otherwise uncovered (001) face of silicon in its 2×1 reconstruction, band of the Si-H stretch of SiH bonded to three Si (one mode per cell) at the reacting site after the step SiH2* → SiH* + H* (bridging neighbouring atoms of two dimers in one row (Si and Ge)), 2.4 nm² cell / r2SCAN+rVV10 (remark: the product may have lower forms) / harmonic frequency: 2160 cm^-1 / Morse-corrected vibrational frequency: 2080 cm^-1 / harmonic freq. (deuterated, H → D): 1554 cm^-1
(101) surface of α-cristobalite SiO2 with 4.9 Q³ silanols/nm², band of the Si-O stretch of O bonded to Hf and Si (mixed with the Hf-O stretch of O bonded to Hf and Si; one mode per cell) at the reacting site before the step Hf-O-H* + HfCl4 → Hf-O-HfCl3* + HCl (earlier: HfCl4 binds at O-H and loses Cl as HCl, then H2O replaces the grafted group's Cl with OH, releasing HCl (three times)), 1.6 nm² cell / rev-vdW-DF2 (remark: such values missed their lab check in r2SCAN+rVV10) / harmonic frequency: 1021 cm^-1